{"compound": "polar orthorhombic (Pca21) HfO2 with Sc on 3.12% of the cation sites and F on 1.56% of the anion sites", "system": "stress-free, one quasi-random Hf31ScO63F cell, single domain, axis 1 the long one and 3 along the polarization as counted from fluorite", "method": "HSE", "remark": "not checked against measurements", "piezoelectric modulus d33 [pm/V]": -1.6, "piezoelectric modulus d31 [pm/V]": -3.8, "piezoelectric modulus d32 [pm/V]": -1.5, "piezoelectric modulus d15 [pm/V]": -3.5, "piezoelectric modulus d24 [pm/V]": 5.2, "thin-film piezoelectric coefficient d33,f along c, substrate-clamped [pm/V]": -3.02}